At the PBEsol level, tetragonal intermetallic Ca3Mg2Al (#123) shows a resistivity times mean free path, ρλ (in the basal plane) of 13.89 10⁻¹⁶ Ω m², a resistivity times mean free path, ρλ (along c) of 15.53 10⁻¹⁶ Ω m², a Poisson's ratio (Hill average) of 0.270, a longitudinal speed of sound in a polycrystal of 5.211 km/s, a transverse speed of sound in a polycrystal of 2.926 km/s and an elastic Debye temperature of 318.5 K.
At the PBEsol level, LaAg2Al3 (P6/mmm) shows a resistivity times mean free path, ρλ (in the basal plane) of 16.44 10⁻¹⁶ Ω m², a resistivity times mean free path, ρλ (along c) of 21.85 10⁻¹⁶ Ω m², a Poisson's ratio (Hill average) of 0.265, a longitudinal speed of sound in a polycrystal of 5.073 km/s, a transverse speed of sound in a polycrystal of 2.867 km/s and an elastic Debye temperature of 353.2 K.
According to PBEsol, MgTi2Zr (P4mm) has a resistivity times mean free path, ρλ (in the basal plane) of 17.89 10⁻¹⁶ Ω m², a resistivity times mean free path, ρλ (along c) of 18.03 10⁻¹⁶ Ω m², a Poisson's ratio (Hill average) of 0.282, a longitudinal speed of sound in a polycrystal of 5.493 km/s, a transverse speed of sound in a polycrystal of 3.026 km/s and an elastic Debye temperature of 374.1 K.
According to PBEsol, tetragonal platinum arsenide (Pt2As) (#139) has a resistivity times mean free path, ρλ (in the basal plane) of 28.48 10⁻¹⁶ Ω m² and a resistivity times mean free path, ρλ (along c) of 6.988 10⁻¹⁶ Ω m².